Calculated properties

crystal  case  method  shortest bond length from Ca to water [Å]  longest bond length from Ca to water [Å]
[Ca(H₂O)₉]²⁺(aq)  tricapped trigonal prismatic, singlet  B3LYP-D4/C-PCM with no outer waters  2.472  2.677